When MgZn4S5 (R3m, No. 160) is calculated with HSE06, the theoretical largest gap near EF is 3.487 eV and the theoretical energy separation between the highest filled and lowest empty states is 3.487 eV. When neutral lithium at an interstitial site (Li_i) in magnesium oxide (54-atom cell) is calculated with RPBE+D3, the theoretical largest gap near EF is 5.234 eV and the theoretical energy separation between the highest filled and lowest empty states is 0.000 eV. In experiments on undoped MgO (Fm-3m), the band gap is 7.77 eV. When a neutral tellurium monovacancy (V_Te) (site 3 of 5) in As2Sb2SeTe5 (Cm, No. 8) (30-atom cell) is calculated with HSE06@PBE, the theoretical largest gap near EF is 0.475 eV and the theoretical energy separation between the highest filled and lowest empty states is 0.475 eV. When a nitrogen atom occupying an oxygen lattice site (N_O) in Sr6SiGeO2 (Imm2, No. 44) (25% N) is calculated with r²SCAN, the theoretical largest gap near EF is 0.480 eV and the theoretical energy separation between the highest filled and lowest empty states is 0.000 eV.